{"formula": "amorphous SiO2 with 4.1 OH per nm²", "case": "surface Si atom (bonded to 4 O, and to O of the adsorbate; 1.5 Å below the adsorbate-free surface's top heavy atom) beside intact adsorbed AlMe2(OiPr), coverage 0.69 per nm²", "xc": "r²SCAN on r²SCAN+rVV10 geometries", "remark": "one small patch, and a learned potential made the glass; the surface is metastable, as it has a lower form; at best metastable, as a reacted form is lower", "net Bader charge of the silicon atom in the ground state [e]": 3.24, "Si Bader charge (core-hole state, incl. hole charge) [e]": 3.41}
{"formula": "dissociative electron attachment to gas-phase ZnCl(NSi₂H₆) yielding Zn(NSi₂H₆)⁻ + Cl", "xc": "r²SCAN-D4//ωB97X-D3(BJ)", "remark": "not checked against measurements", "thermodynamic energy threshold E_thr at 0 K [eV]": 2.43}